Computed values

SnTi2Zn (I4/mmm), Ta(Ti) defect, 1 in every 18 substituted by DFT-HSE06 -> substitutional energy 0.51 eV
ordered RuAs1.5P0.5 (Pm), Re(Ru) defect (next to 5 As and 1 P), 1 in every 8 substituted by SCAN -> net spin magnetic moment per cell 1 μ_B, maximum site-projected spin moment 0.712 μ_B
Li2O3Si (110) surface (Cmc21), film 14.0 angstroms in thickness by DFT-PBEsol -> VBM depth below vacuum 5.86 eV
AlGaS3 (R32), P(S) defect (site 1 of 2), 1 in every 24 substituted by revTPSS (remark: doubtful: it includes the strain energy of another functional's geometry) -> substitutional energy 2.23 eV
Cu2F6La (010) surface (C2/m), film 8.1 angstroms in thickness by HISS -> maximum site-projected spin moment 0.839 μ_B
Ag3AuIn8 (111) surface (Pm-3m), film 3.8 angstroms in thickness by optB88-vdW -> work function Φ 4.36 eV
LaIrSiN (P4/nmm), Al substituting for Si, 1 in 8 by vdW-DF -> average DOS within approximately ±0.4 eV of the Fermi level 0.338 states/eV per atom
Hf5Ti2C7 (C2/m), P substituting for C (site 2 of 4), 1 in 21 by DFT-HSE06 -> substitutional energy 0.52 eV